Computed values

| compound | system | method | remark | result |
|---|---|---|---|---|
| a-InGaZnO4 at a low density of 5.53 g/cm³ | O atom (bonded to 2 In, 1 Ga and 1 Zn; to 3 In without the defect; 3.66 Å from the defect) at interstitial H (charge -1; as a hydroxyl; nearest metals Ga at 2.3 Å, Zn at 2.6 Å, In at 2.8 Å, In at 2.8 Å and Zn at 2.9 Å) | LAK on r²SCAN geometries | such values missed their lab check; a learned potential made the glass; it may ionize in a larger cell; metals trap two of the electrons, and in HSE06 such forms are almost never as stable as charge +1; includes a lasting rearrangement of the glass; the sign means little, as η is near 1 | ¹⁷O QCC (C_Q) 1.56 MHz |
| Ga2O3 (amorphous) | O atom (bonded to 3 Ga at 1.82 to 1.91 Å), defect-free, quenched sample 1 | r²SCAN | such values missed their lab check; a learned potential made the glass | ¹⁷O QCC (C_Q) 6.19 MHz; electric field gradient asymmetry parameter 0.22 |
| amorphous In-Ga-Zn oxide (In:Ga:Zn = 5:1:3) | O atom (bonded to 4 In at 2.14 to 2.20 Å), defect-free, quenched sample 3 | r²SCAN | such values missed their lab check; a learned potential made the glass | ¹⁷O QCC (C_Q) 1.06 MHz; electric field gradient asymmetry parameter 0.52 |
| a-InGaZnO (In:Ga:Zn = 3:1:2) | O atom (bonded to 2 In and 2 Ga; 2.94 Å from the defect) at interstitial H (charge -1; as H on metal; nearest metals Zn at 1.8 Å, In at 1.9 Å, Zn at 2.5 Å, In at 2.7 Å and Ga at 3.3 Å) | LAK on r²SCAN geometries | such values missed their lab check; a learned potential made the glass; usually not the lowest form at this charge; includes a lasting rearrangement of the glass | ¹⁷O QCC (C_Q) -2.22 MHz |
| a-InGaZnO (In:Ga:Zn = 2:1:1) | O atom (bonded to 3 In and 1 Zn at 2.02 to 2.21 Å), defect-free, quenched sample 1 | HSE06 on r²SCAN geometries | such values missed their lab check; a learned potential made the glass | ¹⁷O QCC (C_Q) 2.10 MHz |